tetragonal TiTa4Fe5 intermetallic [P4/mmm] by PBEsol (remark: doubtful) -> N(E) within ~0.2 eV of EF 0.764 states/eV per atom, DOS spin polarization near EF 69.24 %
tetragonal Nb3Au2 intermetallic [I4/mmm], biaxial ε∥ = -1%, (001) plane by TM -> N(E) within ~0.2 eV of EF 0.685 states/eV per atom
B1 TaC, +1.6% strain along [110], no Poisson relaxation by PBEsol -> N(E) within ~0.2 eV of EF 0.310 states/eV per atom, mean Fermi velocity ⟨vF⟩ 9.613 10⁵ m/s, E_strain 5.389 meV per atom, uniaxial tensile stress (negative in compression) 9.899 GPa
A15 Nb3Ge [Pm-3n] by SG4 -> N(E) within ~0.2 eV of EF 1.436 states/eV per atom
Ga2AlP2As [I4/mmm], on the lattice of In2AlP2As by HSE06 -> N(E) within ~0.2 eV of EF 0.444 states/eV per atom
hexagonal MoNi7 intermetallic [P-6m2] by PBEsol -> N(E) within ~0.2 eV of EF 1.153 states/eV per atom
hexagonal Cu6In2BiSb (copper indium bismuth antimonide) [P-6m2] by WC (remark: doubtful: the k-mesh, or the interpolation on it, may be too coarse) -> N(E) within ~0.2 eV of EF 0.429 states/eV per atom
trigonal ordered CaAuAs0.5Sb0.5 [P3m1], biaxial ε∥ = +1%, (0001) plane by LDA -> N(E) within ~0.2 eV of EF 0.101 states/eV per atom
cubic SnS (tin sulfide) [Pm-3m] by mBEEF -> N(E) within ~0.2 eV of EF 0.467 states/eV per atom, mean Fermi velocity ⟨vF⟩ 5.687 10⁵ m/s
monoclinic Ti4CoAl3 intermetallic [Cm] by r²SCAN -> N(E) within ~0.2 eV of EF 0.874 states/eV per atom
tetragonal Mo5Cr3 intermetallic [P4/mmm] by r²SCAN -> N(E) within ~0.2 eV of EF 0.633 states/eV per atom
tetragonal Mg5PdIn2 intermetallic [I4/mmm], biaxial ε∥ = -1%, (001) plane by mBEEF (remark: doubtful) -> N(E) within ~0.2 eV of EF 0.315 states/eV per atom
tetragonal ZrCdAl2 intermetallic [P4/mmm], with the lattice vectors of ZrGaAl2 by HSEsol+SOC -> N(E) within ~0.2 eV of EF 0.204 states/eV per atom, mean Fermi velocity ⟨vF⟩ 9.737 10⁵ m/s, Voigt–Reuss–Hill shear modulus 94.53 GPa, VRH Young's modulus 234.2 GPa, elastic tensor component C11 270.3 GPa, elastic tensor component C12 118.6 GPa
cubic MgTi3N (magnesium titanium nitride) [Pm-3m] by HSE06 -> N(E) within ~0.2 eV of EF 0.424 states/eV per atom
orthorhombic Cu2PbTe3 (copper lead telluride) [Imm2], at 2 GPa by HSE06 -> N(E) within ~0.2 eV of EF 0.098 states/eV per atom
tetragonal YCo2Ga2 intermetallic [I4/mmm] by AM05 -> N(E) within ~0.2 eV of EF 0.567 states/eV per atom
tetragonal In5CN4 [I4/m], biaxial ε∥ = +1.5%, (110) plane by GAM -> N(E) within ~0.2 eV of EF 0.519 states/eV per atom
tetragonal CaNiSb2 (calcium nickel antimonide) [P4/nmm] by PBEsol -> N(E) within ~0.2 eV of EF 0.498 states/eV per atom
orthorhombic ordered LaAu2ZnAl0.5Ga0.5 [C222] by PBEsol+D3 (remark: doubtful: the k-mesh, or the interpolation on it, may be too coarse) -> N(E) within ~0.2 eV of EF 0.645 states/eV per atom
tetragonal Sc3Ni2Ag intermetallic [P4/mmm] by r²SCAN -> N(E) within ~0.2 eV of EF 0.663 states/eV per atom, Voigt–Reuss–Hill shear modulus 40.41 GPa, VRH Young's modulus 107.3 GPa, elastic tensor component C11 154.5 GPa, elastic tensor component C12 82.33 GPa, elastic tensor component C13 77.74 GPa
tetragonal Mn4CoAl5 intermetallic [P4/mmm], biaxial ε∥ = +0.5%, (001) plane by r²SCAN -> N(E) within ~0.2 eV of EF 0.462 states/eV per atom, DOS spin polarization near EF -35.27 %, largest local magnetic moment (spin contribution) 2.841 μB, E_strain 0.388 meV per atom, average in-plane stress (tensile positive) 1.063 GPa
Nb5Ru [P4/mmm] by PBEsol -> N(E) within ~0.2 eV of EF 0.728 states/eV per atom
tetragonal TiMoCo3Pt3 intermetallic [P-4m2], biaxial ε∥ = -2.25%, (001) plane by r²SCAN-L -> N(E) within ~0.2 eV of EF 0.784 states/eV per atom, DOS spin polarization near EF -35.71 %, largest local magnetic moment (spin contribution) 1.534 μB
tetragonal Nb2Ti2BiSb (niobium titanium bismuth antimonide) [I4mm] by r²SCAN -> N(E) within ~0.2 eV of EF 0.700 states/eV per atom
trigonal Ir3CuAl6 intermetallic [P3m1], biaxial ε∥ = +1%, (0001) plane by PBEsol -> N(E) within ~0.2 eV of EF 0.419 states/eV per atom, E_strain 2.736 meV per atom, average in-plane stress (tensile positive) 2.882 GPa
cubic LuPd2Sb (lutetium palladium antimonide) [Fm-3m] by HSE06 -> N(E) within ~0.2 eV of EF 0.165 states/eV per atom, mean Fermi velocity ⟨vF⟩ 6.520 10⁵ m/s
orthorhombic Al2B2NAs3 [Amm2] by rSCAN -> N(E) within ~0.2 eV of EF 0.123 states/eV per atom
monoclinic Pd3Au2Ga2 intermetallic [C2/m] by HISS -> N(E) within ~0.2 eV of EF 0.256 states/eV per atom
orthorhombic Sn4CuLiNbHf [Pmm2] by PBEsol -> N(E) within ~0.2 eV of EF 0.252 states/eV per atom
AuSn4InSb4 [P2], -1% uniaxial strain along [001] by PBEsol (remark: doubtful) -> N(E) within ~0.2 eV of EF 0.491 states/eV per atom
trigonal TiCo2IrSi5 (titanium cobalt iridium silicide) [P3m1], biaxial ε∥ = +1%, (0001) plane by MS-PBEl -> N(E) within ~0.2 eV of EF 0.492 states/eV per atom, E_strain 2.187 meV per atom, average in-plane stress (tensile positive) 2.404 GPa
C15 PuNi2 [Fd-3m] by rMS-RPBEl (remark: doubtful: the average over energy may be far from the value at the Fermi level itself, and can even change the other way) -> N(E) within ~0.2 eV of EF 2.230 states/eV per atom